Calculations on Y3Au2Al7 (space group R-3m, no. 166) with r2SCAN yield an average DOS within approximately ±0.4 eV of the Fermi level of 0.348 states/eV per atom.
Calculations on URh2Pb2 (space group I4/mmm) with HISS yield an average DOS within approximately ±0.4 eV of the Fermi level of 0.332 states/eV per atom and a maximum local spin moment of 2.964 μB.